According to r2SCAN, Th2Fe17 (space group R-3m) has a permittivity at 633 nm (ε1) of 0.15 and a permittivity at 633 nm (ε2) of 24.
According to r2SCAN, Hf2Nb3P2 (space group C2/m) has a permittivity at 633 nm (ε1) of 4.0 and a permittivity at 633 nm (ε2) of 23.